{"compound": "BaH4Sr(101) slab", "space_group": "P4/mmm", "system": "10.6 Å thin film", "method": "HSEsol", "valence band maximum below the vacuum level [eV]": 4.66}
{"compound": "ε-gallium telluride", "system": "2D form, 2 monolayers", "method": "PBE+D3(BJ)", "remark": "doubtful", "valence band maximum below the vacuum level [eV]": 4.83, "measured": "GaTe (C2/m): ionisation energy = 4.95 eV"}
{"compound": "ScBN2", "space_group": "C2/m", "system": "(110) surface, 7.8 Å film", "method": "BLYP", "valence band maximum below the vacuum level [eV]": 4.14}
{"compound": "S2Se2TeZn5(11-20) slab", "space_group": "R3m", "system": "6.0 Å thin film", "method": "GGA-PBEsol", "valence band maximum below the vacuum level [eV]": 5.66}
{"compound": "S2Sc2Se", "system": "2D form", "method": "HSE03", "valence band maximum below the vacuum level [eV]": 6.87}
{"compound": "AlN2Y(11-20) slab", "space_group": "P3m1", "system": "3.5 Å thin film", "method": "GGA-PBE", "valence band maximum below the vacuum level [eV]": 3.65}
{"compound": "rocksalt calcium telluride(110) slab", "system": "11.1 Å thin film", "method": "revPBE", "valence band maximum below the vacuum level [eV]": 4.07}
{"compound": "ZrO2", "space_group": "P42/nmc", "system": "(100) surface, 7.1 Å film", "method": "GGA-PBEsol", "valence band maximum below the vacuum level [eV]": 5.86}
{"compound": "magnesium iodide", "system": "bromine dopant on an iodine site in a sheet, 1/24 substitution", "method": "HSE06 hybrid DFT", "valence band maximum below the vacuum level [eV]": 7.16}
{"compound": "BiSbSeTe2", "space_group": "R3m", "system": "2D form, 1L", "method": "DFT-LDA", "remark": "doubtful", "valence band maximum below the vacuum level [eV]": 5.40}
{"compound": "Ge2Se3Sn(11-20) slab", "space_group": "P3m1", "system": "8.0 Å thin film", "method": "GGA-PBEsol", "valence band maximum below the vacuum level [eV]": 4.77}
{"compound": "CdZn4Se5", "space_group": "I-4m2", "system": "(100) surface, 8.2 Å film", "method": "DFT-LDA", "valence band maximum below the vacuum level [eV]": 5.74}
{"compound": "beta-NaFeO2-type magnesium silicon nitride(100) slab", "system": "8.0 Å thin film", "method": "GGA-PBE", "valence band maximum below the vacuum level [eV]": 4.78}
{"compound": "BiSb3Se2Te4", "space_group": "Cm", "system": "2D form, 2 monolayers", "method": "PBE+D3(BJ)", "valence band maximum below the vacuum level [eV]": 4.82}
{"compound": "beta-silicon nitride(0001) slab", "system": "7.3 Å thin film", "method": "DFT-LDA", "valence band maximum below the vacuum level [eV]": 5.96}
{"compound": "alpha-quartz silica(0001) slab", "system": "14.7 Å thin film", "method": "GGA-PBE", "valence band maximum below the vacuum level [eV]": 8.40, "measured": "SiO2 (amorphous): ionisation energy = 9.4 eV"}
{"compound": "Si3Sn(11-20) slab", "space_group": "P3m1", "system": "8.1 Å thick hydrogen-passivated film", "method": "GGA-PBE", "valence band maximum below the vacuum level [eV]": 4.78}
{"compound": "HZO(110) slab", "space_group": "I41/a", "system": "7.1 Å thin film", "method": "GGA-PBEsol", "valence band maximum below the vacuum level [eV]": 5.84}
{"compound": "Pb3S2Se", "space_group": "P-3m1", "system": "(11-20) surface, 8.4 Å film", "method": "GGA-PBEsol", "valence band maximum below the vacuum level [eV]": 4.64}
{"compound": "AlAs2Ga3P2(010) slab", "space_group": "Cm", "system": "8.0 Å thin film", "method": "PBEsol+D3", "valence band maximum below the vacuum level [eV]": 5.23}
{"compound": "WMoS4", "system": "sheet", "method": "GGA-PBE", "valence band maximum below the vacuum level [eV]": 5.81}
{"compound": "BeCTeTi(11-20) slab", "space_group": "R3m", "system": "5.0 Å thin film", "method": "GGA-PBE", "remark": "doubtful: the cells may differ in a second way, such as a distortion that only some of them made, so their differences needn't come from the stated change", "valence band maximum below the vacuum level [eV]": 4.18}
{"compound": "pyrite-type osmium disulfide(001) slab", "space_group": "Pa-3", "system": "5.7 Å thin film", "method": "DFT-LDA", "valence band maximum below the vacuum level [eV]": 5.18}
{"compound": "m-hafnia(010) slab", "system": "10.3 Å thin film", "method": "LAK", "valence band maximum below the vacuum level [eV]": 3.90}
{"compound": "Bi2GeTe4", "space_group": "R3m", "system": "2D form, 1L", "method": "r2SCAN meta-GGA", "remark": "doubtful", "valence band maximum below the vacuum level [eV]": 4.76}
{"compound": "bismuth telluride", "space_group": "R-3m", "system": "2D form, 1L", "method": "r2SCAN+D3(BJ)", "valence band maximum below the vacuum level [eV]": 5.58, "measured": "Bi2Te3 (R-3m): ionisation energy = 5.3 eV (photoemission threshold)"}
{"compound": "Mg3SSeTe", "space_group": "Imm2", "system": "(100) surface, 8.5 Å film", "method": "GGA-PBEsol", "valence band maximum below the vacuum level [eV]": 5.59}
{"compound": "BiGeSbTe4", "space_group": "P21/m", "system": "2D form, 1L", "method": "rev-vdW-DF2", "valence band maximum below the vacuum level [eV]": 5.23}
{"compound": "Mg2STe3Zn2(010) slab", "space_group": "Cm", "system": "8.5 Å thin film", "method": "GGA-PBE", "valence band maximum below the vacuum level [eV]": 5.64}
{"compound": "3R-indium monoselenide", "system": "2D form, 2 monolayers", "method": "optB88-vdW", "valence band maximum below the vacuum level [eV]": 5.88}
{"compound": "GaAlNAs", "space_group": "P3m1", "system": "(11-20) surface, 7.1 Å film", "method": "GGA-PBEsol", "valence band maximum below the vacuum level [eV]": 5.00}
{"compound": "CdO", "space_group": "Fm-3m", "system": "(001) surface, 4.7 Å film", "method": "GGA-PBE", "valence band maximum below the vacuum level [eV]": 4.92}